{"compound": "Pt(PF3)/PtSi(011) (b < a < c setting, Si-terminated) with 10.1 Si/nm² preadsorbed", "system": "1.58 nm² cell", "method": "rev-vdW-DF2", "nearest surface Si distance from adsorbate Pt [Å]": 2.38, "nearest-neighbor distance from adsorbate Pt to surface Pt [Å]": 2.96, "Pt–P bond distance in the adsorbate [Å]": 2.23, "F–P bond distance in the adsorbate [Å]": 1.58}